Simulation summary

LaCu3As2 in P-3m1, trigonal | PET-MAD-S 1.6 (machine-learned potential) | formation energy from the elements: -0.58 eV per atom
Hf4FeCuP2 in Pm | DFT-r2SCAN | formation energy from the elements: -0.81 eV per atom
Fe6MoTi5 in Immm, orthorhombic | DFT-PBEsol | formation energy from the elements: -0.35 eV per atom
Y6Ga2O in Fm-3m | TM | formation energy from the elements: -0.91 eV per atom